| crystal | system | method | remark | result |
|---|---|---|---|---|
| atomic nitrogen overlayer on ZrSi2(021) (Si termination, c < a < b) | 0.92 nm² cell | optB88-vdW//rev-vdW-DF2 | not checked against measurements; the surface itself rearranges; lies above a mixture of thinner and denser layers in rev-vdW-DF2; may be far too high, as forms that rebuild the surface were set aside | ΔEf per adsorbate at 13.1 nm^-2 vs. N2(g), mean -1.06 eV |
| SiCl adsorbed on Mo(110) | 1.12 nm² cell | optB88-vdW//rev-vdW-DF2 | at best metastable in rev-vdW-DF2 | mean energy of formation per adspecies at a surface density of 0.9 nm⁻², relative to SiH4(g), HCl(g) and H2(g) -2.38 eV; mean energy of formation per adspecies at a surface density of 12.5 nm⁻², relative to SiH4(g), HCl(g) and H2(g) -1.40 eV |
| CH adlayer on Si-terminated Mo5Si3(110) | 1.01 nm² cell | rev-vdW-DF2 | not checked against measurements | average formation energy per adsorbate with respect to CH4 and H2 gases, 1.0 adsorbates/nm² 0.95 eV; average formation energy per adsorbate with respect to CH4 and H2 gases, 4.0 adsorbates/nm² 0.99 eV; average formation energy per adsorbate with respect to CH4 and H2 gases, 6.0 adsorbates/nm² 1.02 eV; average formation energy per adsorbate with respect to CH4 and H2 gases, 8.0 adsorbates/nm² 1.19 eV |
| an adlayer of SiF on Si-terminated C49-TiSi2(021) (axes a < c < b) | 1.36 nm² cell | optB88-vdW//rev-vdW-DF2 | not checked against measurements; at best metastable in rev-vdW-DF2 | mean energy of formation per adspecies at a surface density of 13.3 nm⁻², relative to HF(g), SiH4(g) and H2(g) -1.08 eV |